DFT results

| Compound | System | Functional | Remark | Aluminum 2p3/2 ionisation energy referred to the adsorbate-free surface's vacuum level after calibration against a single measured line [eV] |
|---|---|---|---|---|
| bare alpha-Al2O3 (0001) | surface Al atom (bonded to 5 O; 1.5 Å below the adsorbate-free surface's top heavy atom) beside intact adsorbed MoF6, surface concentration Γ = 0.73 nm⁻² | r²SCAN ΔSCF on r²SCAN+rVV10 geometries | its lab check passed, but had no case like this; partly dissociated, with a bond stretched by over 18%; its calibration, in a metal, may not carry over; at best metastable, as a reacted form is lower; a bond of the surface opens | 78.90 |